First-principles data

* CrMoN2 (space group P-3m1), +2.25% uniaxial strain along [1-100]: BLYP density of states within about 0.2 eV of the Fermi level 0.756 states/eV per atom, mean Fermi velocity 3.881 10⁵ m/s, energy relative to the unstrained cell 6.663 meV/atom, uniaxial stress, positive in tension 9.033 GPa
* CuZr2 (space group C2/m), -2.4% biaxial strain in the (010) plane: DFT (PBEsol) density of states within about 0.2 eV of the Fermi level 1.012 states/eV per atom, energy relative to the unstrained cell 11.30 meV/atom, mean in-plane stress, positive in tension -3.971 GPa
* LiCaSn (space group P63/mmc): WC (remark: doubtful) density of states within about 0.2 eV of the Fermi level 0.578 states/eV per atom
* Nb3WMo3 (space group R3m), +2% biaxial strain in the (0001) plane: DFT (PBEsol) density of states within about 0.2 eV of the Fermi level 0.795 states/eV per atom, energy relative to the unstrained cell 12.10 meV/atom, mean in-plane stress, positive in tension 5.991 GPa
* Cr3Si-type V3Ge, -4.5% equibiaxial strain in (001), other strain components zero: DFT (LDA) density of states within about 0.2 eV of the Fermi level 1.072 states/eV per atom, energy relative to the unstrained cell 79.54 meV/atom, mean in-plane stress, positive in tension -25.94 GPa
* rhombohedral CaNTe3 (space group No. 148): DFT (LDA) density of states within about 0.2 eV of the Fermi level 0.258 states/eV per atom
* rock-salt TiN (space group Fm-3m), +3% biaxial strain in the (110) plane, other dimensions held: DFT (PBE) density of states within about 0.2 eV of the Fermi level 0.466 states/eV per atom, mean Fermi velocity 6.477 10⁵ m/s, energy relative to the unstrained cell 33.04 meV/atom, mean in-plane stress, positive in tension 17.45 GPa
* Y3AlP4 (space group Pm-3m): WC density of states within about 0.2 eV of the Fermi level 0.195 states/eV per atom